Computed values

DFT-PBEsol gives the (100) surface of MgHg2 in I4/mmm (3.9 Å film) (remark: doubtful: it includes the strain energy of another functional's geometry) a surface energy of 0.63 J/m2.
MACE-MPA-0 (machine-learned potential) predicts that the (010) surface of AuCuSn2 in Imm2 (10.5 Å film) has a surface energy of 0.76 J/m2.
DFT-PBE predicts that a (10-10)-oriented surface of AuCuSb2 in P-3m1 (7.4 Å thick) (remark: doubtful: it includes the strain energy of another functional's geometry) has a surface energy of 0.26 J/m2.
DFT (r2SCAN) predicts that the (0001) surface of beta-Sn3N4 in P63/m (3.4 Å film) has a surface energy of 0.99 J/m2.
MACE-MPA-0 (machine-learned potential) predicts that a (11-20)-oriented surface of CuZnSe2 in R3m (5.8 Å thick) has a surface energy of 0.36 J/m2.
SCAN predicts that a (010)-oriented surface of ordered Hg0.4Zn0.6S0.8Se0.2 in Imm2 (5.9 Å thick) (remark: doubtful: it includes the strain energy of another functional's geometry) has a surface energy of 0.43 J/m2.
MACE-MPA-0 (machine-learned potential) predicts that the (11-20) surface of MgSnN2 in R3m (8.4 Å film) has a surface energy of 1.37 J/m2.
PET-OMat-S (machine-learned potential) predicts that a (101)-oriented surface of tetrataenite (NiFe) (12.1 Å thick) has a surface energy of 2.15 J/m2.
RPBE gives a (110)-oriented surface of ordered W0.2Mo0.8 in I4/m (9.9 Å thick) (remark: doubtful: it includes the strain energy of another functional's geometry) a surface energy of 3.08 J/m2.
PET-MAD-S 1.6 (machine-learned potential) predicts that the (11-20) surface of LiAgF2 in P63/mmc (5.9 Å film) has a surface energy of 0.64 J/m2.
DFT (r2SCAN) predicts that a (110)-oriented surface of ordered W0.5Mo0.5N in Pmm2 (7.0 Å thick) has a surface energy of 1.79 J/m2.
DFT (r2SCAN) gives a (010)-oriented surface of ordered Hf0.5Ti0.5NbC2 in C2/m (4.7 Å thick) (remark: doubtful: it includes the strain energy of another functional's geometry) a surface energy of 3.63 J/m2.
PET-MAD-S 1.6 (machine-learned potential) predicts that the (11-20) surface of TiHfCN in R3m (6.3 Å film) has a surface energy of 3.39 J/m2.
PET-MAD-S 1.6 (machine-learned potential) gives a (100)-oriented surface of TaWN2 in Imm2 (4.4 Å thick) a surface energy of 2.60 J/m2.
PBE+D4 gives the (100) surface of Ga2AlSb3 in I-4m2 (4.4 Å film) (remark: doubtful: it includes the strain energy of another functional's geometry) a surface energy of 0.61 J/m2.
PBE+D3(BJ) predicts that a (11-20)-oriented surface of Ba2OS in R-3m (8.3 Å thick) has a surface energy of 0.73 J/m2.
DFT-PBE predicts that the (111) surface of Mg3Lu in Pm-3m (10.4 Å film) (remark: doubtful: it includes the strain energy of another functional's geometry) has a surface energy of 0.83 J/m2.
WC gives a (10-10)-oriented surface of wurtzite MgTe (16.0 Å thick) (remark: doubtful: it includes the strain energy of another functional's geometry) a surface energy of 0.32 J/m2.
DFT-PBE gives the (111) surface of L12 Au3Ni in Pm-3m (9.2 Å film) (remark: doubtful: it includes the strain energy of another functional's geometry) a surface energy of 0.83 J/m2.
DFT-PBE gives the (110) surface of HgLi3 in Fm-3m (6.9 Å film) a surface energy of 0.61 J/m2.
DFT-PBE gives a (110)-oriented surface of TaTiRu2 in P4/mmm (6.6 Å thick) a surface energy of 2.30 J/m2.
DFT (r2SCAN) gives a (110)-oriented surface of CdBiS2Br in C2/m (7.8 Å thick) (remark: doubtful: it includes the strain energy of another functional's geometry) a surface energy of 0.33 J/m2.
DFT-PBE predicts that a (100)-oriented surface of beta-Ga2O3 in C2/m (11.9 Å thick) (remark: doubtful: it includes the strain energy of another functional's geometry) has a surface energy of 0.42 J/m2.
DFT (r2SCAN) predicts that a (010)-oriented surface of MgZn2O3 in Imm2 (4.8 Å thick) has a surface energy of 1.21 J/m2.